Simulation summary

WC run on In6P3As2Sb (space group #1), Te replacing As (Te_As), 1 in every 6 substituted (remark: doubtful: it includes the strain energy of another functional's geometry) finished: ΔE_sub = 0.40 eV
SevenNet-0 (machine-learned potential) run on zeta′-SnAu5, Fe replacing Sn (Fe_Sn), 1 in every 4 substituted finished: ΔE_sub = 1.04 eV
DFT-HSE06 run on Zr3HfN2 (space group #38), C replacing N (C_N) (next to 1 Hf and 5 Zr), 1 in every 8 substituted finished: ΔE_sub = 1.77 eV
DFT-HSE06 run on PtTa (space group #129), Pd replacing Pt (Pd_Pt), 1 in every 16 substituted (remark: doubtful: it includes the strain energy of another functional's geometry) finished: ΔE_sub = 0.48 eV